oxygen vacancy (V_O) close to the interface between amorphous HfO$_2$ and amorphous InGaZnO$_4$, 1.4 Å into the amorphous InGaZnO4 from interface 1, at a site bonded to 1 Ga + 2 Zn | HSE06 (remark: one site in one model) | M$_{tot}$ (spin) for charge state +2: 0.00 Bohr magnetons | d$_{min}$(Ga-Zn) across the vacancy, q = +2: 3.66 angstrom
defect complex V_O + 2 H near the heterointerface of an amorphous HfO$_2$ film on amorphous In$_2$O$_3$, 5.4 Å into the amorphous HfO2 from interface 1 | HSE06 (remark: one site in one model) | M$_{tot}$ (spin) for charge state +2: 0.00 Bohr magnetons
an O vacancy near the interface of amorphous HfO2 on amorphous Al2O3, 1.0 Å into the amorphous Al2O3 from interface 2, at a site bonded to 2 Al + 1 Hf | HSE06 (remark: one site in one model) | M$_{tot}$ (spin) for charge state +2: 0.00 Bohr magnetons | shortest Al···Al separation across the vacancy, charge state +2: 2.99 angstrom
a Ge dangling bond (backed by two Ge and one O) with P in place of the Ge near the interface of Al2O3 on Ge(001), 0.8 Å into the Ge from interface 1, the upper (001) face of Ge against Al2O3 | HSE06 (remark: one site in one model) | M$_{tot}$ (spin) for charge state 0: 0.00 Bohr magnetons | shortest bond distance from the P atom, to a neighbouring O, charge state 0: 1.694 angstrom | intrinsic atomic orbital (IAO) partial charge of P in charge state 0: 0.35 e
V_O–N complex near the a-Al$_2$O$_3$/a-InGaZnO$_4$ interface, 5.1 Å into the amorphous Al2O3 from interface 2 | HSE06 (remark: one site in one model) | M$_{tot}$ (spin) for charge state +3: 0.00 Bohr magnetons | shortest bond distance from the N atom, to a neighbouring O, charge state +3: 1.423 angstrom | intrinsic atomic orbital (IAO) partial charge of N in charge state +3: -0.15 e
V_O near the interfaces of a HfO$_2$/SiO$_2$ bilayer on Si(001), 2.7 Å into the amorphous HfO2 from interface 2, the first interface of SiO2 with HfO2, at a site bonded to 3 Hf | HSE06 (remark: one site in one model) | M$_{tot}$ (spin) for charge state 0: 0.00 Bohr magnetons | shortest Hf···Hf separation across the vacancy, charge state 0: 3.23 angstrom
Ga DB backed by three N atoms near the interface of SiO$_2$ with the polar faces of GaN, 0.7 Å into the GaN from interface 1, the Ga face, (0001), of GaN against SiO2 | HSE06 (remark: one site in one model) | M$_{tot}$ (spin) for charge state +1: 0.00 Bohr magnetons | shortest bond distance from the Ga atom, to a neighbouring N, charge state +1: 1.851 angstrom | intrinsic atomic orbital (IAO) partial charge of Ga in charge state +1: 0.98 e
interstitial H near the interface of amorphous SiO2 on amorphous InGaZnO4, 0.3 Å into the amorphous SiO2 from interface 2, bonded to 1 O at charge +1, bonded to 1 In + 1 Zn at charge -1 | HSE06 (remark: one site in one model) | M$_{tot}$ (spin) for charge state -1: 0.00 Bohr magnetons | shortest bond distance from the H atom, to a neighbouring Zn, charge state -1: 1.796 angstrom | intrinsic atomic orbital (IAO) partial charge of H in charge state -1: -0.31 e
oxygen vacancy (V_O) close to the interface between amorphous Al$_2$O$_3$ and amorphous InGaZn$_4$O$_7$, 5.1 Å into the amorphous Al2O3 from interface 2, at a site bonded to 3 Al | HSE06 (remark: one site in one model) | M$_{tot}$ (spin) for charge state 0: 0.00 Bohr magnetons | shortest Al···Al separation across the vacancy, charge state 0: 2.44 angstrom
V_O near the m-ZrO$_2$(001)/a-SiO$_2$ interface, 4.9 Å into the amorphous SiO2 from interface 1, at a site bonded to 2 Si | HSE06 (remark: one site in one model) | M$_{tot}$ (spin) for charge state +1: 1 Bohr magnetons | shortest Si···Si separation across the vacancy, charge state +1: 3.18 angstrom | Hirshfeld spin on the main spin-bearing atom, Si, q = +1: 0.36 Bohr magnetons
V_O near the m-HfO$_2$(001)/a-SiO$_2$ interface, 0.5 Å into the monoclinic HfO2 from interface 2, at a site bonded to 2 Hf + 1 Si | HSE06 (remark: one site in one model) | M$_{tot}$ (spin) for charge state -1: 1 Bohr magnetons | d$_{min}$(Si-Hf) across the vacancy, q = -1: 2.75 angstrom | Hirshfeld spin on the main spin-bearing atom, Hf, q = -1: 0.42 Bohr magnetons
Sb_Ge in free-standing puckered monolayer GeS | HSE06 (remark: such sites, shapes and spins missed their lab check) | net spin magnetic moment (q = +1): 0.0 Bohr magnetons | nearest-neighbor Sb–S distance in charge state +1: 2.46 angstrom | Bader charge of the Sb atom in charge state +1: 1.27 e | net spin magnetic moment (q = 0): 1 Bohr magnetons | nearest-neighbor Sb–S distance in charge state 0: 2.46 angstrom | Bader charge of the Sb atom in charge state 0: 0.93 e